Calculated properties

1. BaTiO3 in the perovskite structure with 4 Sr and 4 Zr substituting for Ba and Ti, respectively, per 8 f.u., one quasi-random atomic arrangement, lattice vectors frozen at their stress-free values, symmetry P1, pseudo-cubic axes a, b, c from shortest to longest, one domain at 0 K: LDA (remark: the same calculation in r2SCAN+rVV10 missed its lab check; the cell is polar, so this may be a frozen ferroelectric's response) smallest principal value of the zero-frequency dielectric tensor 53.8, middle eigenvalue of the static dielectric tensor 61.4, largest principal static dielectric constant 73.4
2. titanium carbide TiC (Fm-3m, No. 225), Bi diffusion via vacancies, C-site substitutional–vacancy pair, vacancy also on the C site: optB86b-vdW on r2SCAN geometries (remark: the same calculation in r2SCAN missed its lab check) Ea for diffusion at constant cv 2.99 eV
3. tungsten carbide WC (P-6m2, No. 187), Os diffusion via vacancies, C sublattice, paired with V_C, rich limits at the elemental references or the onset of spontaneous vacancy formation, other compounds not considered: optB86b-vdW on r2SCAN geometries (remark: the same calculation in r2SCAN missed its lab check; an upper bound; diffusion in real samples may be far faster) diffusion activation energy at the equilibrium vacancy concentration under W-rich conditions 4.41 eV, diffusion activation energy at the equilibrium vacancy concentration under C-rich conditions 4.90 eV
4. the gas-phase abstraction Co(EtCp)2 + H → Co(cyclo[C(CHCH3)CHCHCHCH])(EtCp) + H2: ωB97M-V//ωB97X-D3(BJ) Eckart-barrier tunneling enhancement factor at the highest saddle point at 100 °C 3, Eckart-barrier tunneling enhancement factor at the highest saddle point at 200 °C 2, Eckart-barrier tunneling enhancement factor at the highest saddle point at 300 °C 1.6, Eckart-barrier tunneling enhancement factor at the highest saddle point at 400 °C 1.4
5. monoclinic HfO2 (P21/c, No. 14), Zr–Si complex (ZrHf–SiHf), charge -1, spin 1/2, about C1 symmetry, nucleus: O with 1 Si at 1.67 Å and 2 Hf at 2.10 to 2.18 Å, 1.67 Å from the atom with the most spin: HSE06 isotropic ¹⁷O hyperfine constant A_iso -49.0 MHz, anisotropic part b of the ¹⁷O hyperfine interaction (A∥ = a_iso + 2b) -9.10 MHz, ¹⁷O quadrupole coupling constant -2.95 MHz, EFG asymmetry parameter η 0.60, Voronoi spin population of the atom 0.054 electrons, s contribution to the site's PAW-sphere spin magnetisation 0.006 electrons
6. α-cristobalite SiO2(101) slab with 4.9 single Si–OH groups per square nanometer of surface, reaction O-SiH2I* + H2O2 → O-SiHI(OH)* + H2O (oxidant's insertion; following O-H* + SiH2I2 → O-SiH2I* + HI; the grafted Si is bonded to one O of the surface), in-plane supercell area of 1.63 nm²: r2SCAN+rVV10 (remark: other bonds change too) ZPE contribution to Ea (from the adsorbed state) -0.09 eV, ΔE_ZPE of the TS, referenced to infinitely separated reactants -0.02 eV, ZPE(separated products) − ZPE(separated reactants) 0.05 eV
7. thermal ALD of CuAl on Al/Cu-terminated η2-CuAl(001) (axes b < c < a) from [CuI]3, then Al(C2H5)3, doses: 10 Pa for 2 s then 100 Pa for 10 s, with 5 s purges: a mean-field microkinetic model on RPBE//rev-vdW-DF2 (worse than guessing on published processes) (remark: this model missed its lab check; growth may be false or begin too cold, as the functionals may put it too far downhill; growth from the precursor alone may be false; no growth of CuAl) net growth per cycle (GPC) of Al at 100 °C 0.00 atoms/nm², net growth per cycle (GPC) of Cu at 100 °C 0.012 atoms/nm²
8. amorphous In-Zn mixed oxide with a molar In-to-Zn ratio of 1:1, In atom (bonded to 5 O; 2.67 Å from the defect) at an O vacancy (charge +2; the missing O was bonded to 2 In and 2 Zn; nearest metals In at 2.4 Å, In at 2.7 Å, Zn at 2.7 Å, Zn at 2.7 Å and Zn at 2.7 Å): HSE06 on r2SCAN geometries (remark: such values missed their lab check, which had only other elements; a learned potential made the glass) ¹¹⁵In quadrupolar coupling constant C_Q -227 MHz
9. near-interface oxygen vacancy in a-HfO2/a-SiO2, structural model 2, 1.8 Å into the amorphous HfO2 from interface 1, total charge 0, reaction: among the atoms of the O vacancy + H2, a step that breaks Hf-O, Hf-O, Hf-H, Hf-H, Hf-O and Hf-O and forms Hf-H, Hf-H, Hf-O and Hf-H: r2SCAN+rVV10 + transition-state theory with a kT/h prefactor (remark: one path at one site in one model; a more direct path may be much lower; not checked against measurements) log10 kf (kf in s⁻¹, ZPE-corrected) at 125 °C 7.3, log10 kf (kf in s⁻¹, ZPE-corrected) at 400 °C 9.8, log10 of the ZPE-corrected reverse rate constant in s⁻¹ at 125 °C -2.6, log10 of the ZPE-corrected reverse rate constant in s⁻¹ at 400 °C 4.0
10. Ta2AlC (P63/mmc), Zr on Al's site: r2SCAN (remark: not checked against measurements) Zr impurity formation energy, referenced to bulk Zr and bulk Al 0.82 eV
11. amorphous In-Ga-Zn oxide (In:Ga:Zn = 4:1:1), O atom (bonded to 3 In and 1 Zn; 3.44 Å from the defect) at an O vacancy holding two H (charge +2; as one H on metal and a hydroxyl; the missing O was bonded to 3 In; nearest metals In at 2.1 Å, In at 2.1 Å, In at 2.2 Å, In at 3.0 Å and In at 3.5 Å): r2SCAN (remark: not checked against measurements; a learned potential made the glass; the structure isn't a minimum in HSE06; without the cell's charged background, about 0.2 eV higher per unit of positive charge; with the core hole its sign may differ) initial-state O 1s core-level shift (CLS) from the mean O binding energy in the defect-free film 0.34 eV, initial-state O 1s core-level shift (CLS) from the same atom's binding energy in the pristine structure 0.18 eV
12. aqueous reaction Si(CH3)2(OSiH3)(CH=CH2) + HF → SiF(CH3)2(CH=CH2) + SiH3(OH), 1 M in pure H2O, no dissociation, no explicit solvent waters: PBE0-D3(BJ)/SMD//B3LYP-D4 (remark: checked against only a few measurements; the continuum hydrates HF too weakly) ΔG of reaction (25 °C) -32.3 kJ mol⁻¹